Simulation summary

c-Si, complex formed by carbon at an interstitial site and nitrogen at an interstitial site, net spin 1 μB at charge 0 and 0 μB at charge -1 by DD-r2SCAN -> transition level above valence band (0/-1) 0.85 eV, transition level below conduction band (0/-1) 0.30 eV
organosilicate glass (SiCOH) with CH2 as a quarter of its bridges (modelled as Si32C16O48H32), reaction Si-C + H2S → Si-SH + H-C of one molecule with one Si-C bond, at one 1.85 Å bond picked as typical, with the attacked Si bonded to 2 O and 2 C, and the leaving C to 2 H and 2 Si at angles of 110°, 110° and 111° to the bond by r2SCAN+rVV10 (remark: the glass is a bond-switching model) -> zero-point correction to the energy of the molecule beside the bond before it reacts (relative to the free gas and the empty glass) 0.06 eV, zero-point correction to the transition-state energy (relative to the free gas and the empty glass) 0.03 eV, zero-point correction to the reaction energy (from the free gas and the empty glass) 0.15 eV
bare (10-10) surface of AlN, etch step SF6(g) → 3 F (each on 1 Al) + SF3 (on 1 N) (SF6 breaking its S-F bond), 0.93 nm² cell by rev-vdW-DF2//r2SCAN+rVV10 (remark: not checked against measurements; a spin crossing wasn't calculated) -> activation barrier (from the adsorbed state) -0.05 eV, transition-state energy (relative to the separated reactants) -0.36 eV, reverse barrier 5.25 eV, overall barrier (largest rise from any state to a later one) 0.00 eV
cubic Sc2O3, platinum at an interstitial site by DD-RSH-CAM (remark: a lower state may be missing; spin-orbit coupling matters here, and is left out; less sure for a partly filled d or f shell; the host's gap may be too wide; this method missed its lab check) -> transition level above valence band (+4/+2) 2.60 eV, transition level below conduction band (+4/+2) 4.68 eV, transition level above valence band (+2/0) 3.58 eV, transition level below conduction band (+2/0) 3.70 eV